Simulation summary

Formula & System & Theory & Remark & Result \\
\hline
InGaZnO4 (amorphous, quench rate = 3 K/ps) & Ga atom (bonded to 4 O at 1.80 to 1.89 Å), quenched sample no. 4, free of defects & LAK on r²SCAN geometries & such values missed their lab check; a learned potential made the glass & ⁷¹Ga quadrupole coupling C_Q (eQV_zz/h) -19.0 MHz \\
amorphous Ga2O3 & Ga atom (bonded to 4 O at 1.82 to 1.88 Å), quenched sample no. 3, free of defects & r²SCAN with semicore states & such values missed their lab check; a learned potential made the glass & ⁷¹Ga quadrupole coupling C_Q (eQV_zz/h) 25.5 MHz \\
amorphous indium gallium zinc oxide with an atomic ratio of In:Ga:Zn = 1:3:2 & Ga atom (bonded to 5 O; 3.84 Å from the defect) at an O vacancy holding one H (charge -1; as H on metal; the missing O was bonded to 1 In, 1 Ga and 2 Zn; nearest metals Zn at 1.4 Å, Ga at 1.6 Å, Zn at 2.3 Å, In at 2.4 Å and Ga at 3.4 Å) & r2SCAN & such values missed their lab check; a learned potential made the glass; it may ionize in a larger cell; metals trap two of the electrons, and in HSE06 such forms are almost never as stable as charge +1 & ⁷¹Ga quadrupole coupling C_Q (eQV_zz/h) 14.2 MHz; quadrupolar asymmetry parameter η_Q 0.48 \\